Formula; System; Functional; Remark; Result
methylated amorphous SiO2 with 2.8 × 10¹⁴ Si-CH3/cm² and 1.4 × 10¹⁴ OH/cm² (SiOCH model); TiI4 adsorbed, in-plane cell area 1.45 nm²; transition-state theory on r2SCAN+rVV10; "not checked against measurements; one patch of a glass that a learned potential made; the slab may have a lower form"; "Arrhenius parameter Ea of molecular desorption at 250 °C 0.48 eV; log10(ν_des / s⁻¹) for desorption of the intact molecule at 250 °C 17.3; 150 °C rate constant for desorption as the intact molecule, as log10(k/s⁻¹) 11.5; 250 °C rate constant for desorption as the intact molecule, as log10(k/s⁻¹) 12.6"
bare TiN(100); "bis(cyclopentadienyl)ruthenium adsorbed on a full inhibitor layer of acetic acid (bound by AcOH → C2H3O2* + ½ H2; 5.6 per nm²), 1.78 nm² cell"; transition-state theory on r2SCAN+rVV10; "not checked against measurements; with estimated vibrations"; "Arrhenius parameter Ea of molecular desorption at 250 °C 0.43 eV; log10(ν_des / s⁻¹) for desorption of the intact molecule at 250 °C 16.3; 150 °C rate constant for desorption as the intact molecule, as log10(k/s⁻¹) 11.1; 250 °C rate constant for desorption as the intact molecule, as log10(k/s⁻¹) 12.1; 350 °C rate constant for desorption as the intact molecule, as log10(k/s⁻¹) 12.8"